Simulation summary

DFT (r2SCAN) predicts that a Ga atom (bonded to 4 O; to 5 O without the defect; 2.40 Å from the defect) at an O vacancy (charge 0; the missing O was bonded to 3 Ga; nearest metals Ga at 1.6 Å, Ga at 1.7 Å, Ga at 2.4 Å, Zn at 3.0 Å and Zn at 3.4 Å) in amorphous Ga-Zn oxide (Ga:Zn = 1:1) (remark: not checked against measurements; a learned potential made the glass; with the core hole its sign may differ) has an initial-state Ga 1s core-level shift (CLS) from the mean Ga binding energy in the defect-free film of 0.63 eV and an initial-state gallium 1s core-electron binding energy minus that of the same atom without the defect of 0.48 eV.
DFT (r2SCAN) gives a Ga atom (bonded to 6 O; 2.81 Å from the defect) at interstitial H (charge -1; as a hydroxyl; nearest metals Ga at 2.3 Å, Ga at 2.4 Å, Ga at 2.6 Å, Ga at 2.7 Å and Ga at 2.8 Å) in amorphous mixed oxide of indium, gallium and zinc in the atomic proportions 1:4:1 (remark: not checked against measurements; a learned potential made the glass; metals trap two of the electrons, and in HSE06 such forms are almost never as stable as charge +1; includes a lasting rearrangement of the glass; without the cell's charged background, about 0.2 eV higher per unit of positive charge; with the core hole its sign may differ) an initial-state Ga 1s core-level shift (CLS) from the mean Ga binding energy in the defect-free film of -0.24 eV and an initial-state gallium 1s core-electron binding energy minus that of the same atom without the defect of 0.31 eV.
DFT (r2SCAN) gives a Ga atom (bonded to 4 O; 2.42 Å from the defect) at interstitial H (charge -1; as a hydroxyl; nearest metals Ga at 2.4 Å, Ga at 2.4 Å, Ga at 2.6 Å, Ga at 2.9 Å and Ga at 3.0 Å) in amorphous Ga-Zn oxide (Ga:Zn = 2:1) (remark: not checked against measurements; a learned potential made the glass; metals trap two of the electrons; includes a lasting rearrangement of the glass; without the cell's charged background, about 0.2 eV higher per unit of positive charge; with the core hole its sign may differ) an initial-state Ga 1s core-level shift (CLS) from the mean Ga binding energy in the defect-free film of 0.04 eV and an initial-state gallium 1s core-electron binding energy minus that of the same atom without the defect of 0.15 eV.
DFT (r2SCAN) predicts that a Ga atom (bonded to 4 O; 3.90 Å from the defect) at interstitial H (charge -1; as H on metal; nearest metals Ga at 1.6 Å, Ga at 2.3 Å, Ga at 2.4 Å, Ga at 2.8 Å and Ga at 3.0 Å) in amorphous In-Ga-O with In:Ga = 1:5 (remark: not checked against measurements; a learned potential made the glass; usually not the lowest form at this charge; without the cell's charged background, about 0.2 eV higher per unit of positive charge; with the core hole its sign may differ) has an initial-state Ga 1s core-level shift (CLS) from the mean Ga binding energy in the defect-free film of 0.03 eV and an initial-state gallium 1s core-electron binding energy minus that of the same atom without the defect of -0.13 eV.